{"compound": "AuCuAl2", "space_group": "P3m1", "method": "optB88-vdW", "remark": "doubtful", "density of states N(E) averaged over approximately EF ± 0.2 eV [states/eV per atom]": 0.291}
{"compound": "AgLi", "space_group": "#123", "system": "1 + 1 superlattice", "method": "DFT (PBE)", "density of states N(E) averaged over approximately EF ± 0.4 eV [states/eV per atom]": 0.288}
{"compound": "cubic Laves phase Ir₂Y", "method": "r2SCAN meta-GGA", "density of states N(E) averaged over approximately EF ± 0.2 eV [states/eV per atom]": 0.559, "free-carrier plasma energy averaged over all directions [eV]": 2.531, "ρ0λ averaged over transport directions [10⁻¹⁶ Ω m²]": 25.51}
{"compound": "NbRe₂", "space_group": "#164", "method": "PET-OMAD-S (machine-learned potential)", "bulk modulus K [GPa]": 291}
{"compound": "zinc-blende ZnS", "space_group": "#216", "method": "WC", "me* [m0]": 0.17, "measured": "electron mass = 0.34 m_e (cubic)"}
{"compound": "ordered Nb₀.₅Ta₀.₅Ru", "space_group": "#225", "method": "PET-OMAD-S (machine-learned potential)", "cell volume per atom [Å^3/atom]": 15.5}
{"compound": "ScGaAl2N4", "space_group": "P4mm", "method": "DFT (PBEsol)", "E_f [eV per atom]": -1.21}
{"compound": "dimagnesium silicide", "space_group": "#225", "system": "+2.4% uniaxial strain along [111]", "method": "r2SCAN meta-GGA", "strain-induced change in total energy [meV atom⁻¹]": 4.271, "uniaxial stress σ (positive in tension) [GPa]": 2.649}